DFT results

Crystal  Case  Theory  Remark  Desorption energy of the volatile etch product [eV]
clean surface of amorphous Al2O3  reaction Al(CF3COO)3* + 3 H* (on O) → Al vacancy holding 3 H + Al(CF3COO)3(g) at a top Al atom (originally bonded to 3 O), 1.11 nm² surface cell  r²SCAN+rVV10  not checked against measurements; crowded by its periodic images; one patch of a glass that a learned potential made  5.12
clean (10-10)-oriented slab of wurtzite ZnO  reaction Zn(OCH3)2* + 2 H* (on O) → Zn vacancy holding 2 H + Zn(OCH3)2(g) at a top Zn atom (originally bonded to 3 O), 1.34 nm² surface cell  ωB97M-V//r²SCAN+rVV10  not checked against measurements  3.77
α-AlF3(01-12) at its fivefold site  reaction Al(PMe3)* + 3 F* → Al vacancy + AlF3(PMe3)(g) at a top Al atom (originally bonded to 5 F), 1.92 nm² cell  HSE06-D3(BJ)//r²SCAN+rVV10  not checked against measurements  5.69
(100) HfF4  reaction Hf(CH3)3* + F* → Hf vacancy + HfF(CH3)3(g) at a top Hf atom (originally bonded to 6 F), 1.52 nm² surface cell  r²SCAN+rVV10  not checked against measurements  2.77
chlorinated monoclinic HfO2(-111) surface at a Cl coverage of 9.2 nm⁻²  reaction Hf(acac)3* + Cl* → Hf vacancy + HfCl(acac)3(g) at a top Hf atom (originally bonded to 4 O and 3 Cl), 1.31 nm² surface cell  r²SCAN+rVV10  not checked against measurements; a state may be metastable; crowded by its periodic images; includes the strain of a crowded layer; may include a rearrangement of the surface  1.95
fluorinated bixbyite In2O3(111), with 3.4 F per nm²  reaction In(HCOO)2* + F* → In vacancy + InF(HCOO)2(g) at a top In atom (originally bonded to 3 O and 3 F), 1.78 nm² cell  RPBE//r²SCAN+rVV10  not checked against measurements; a state may be metastable  2.14